First-principles data

Within rev-vdW-DF2, the band of the antisymmetric N-C stretch of CH3 bonded to N (mixed with the rock of CH3 bonded to N; the lower in wavenumber of 2 such; one mode per cell) at the reacting site after the step O-H* + HfCp(NMe2)3 → O-Hf(NMe2)3* + CpH on α-cristobalite SiO2(101) slab bearing 4.9 single silanols (≡Si-OH) per square nanometer of surface (A_cell = 1.6 nm²) (remark: such values missed their lab check in r2SCAN+rVV10; the product may have lower forms) is found to have a harmonic wavenumber of 1098 cm-1.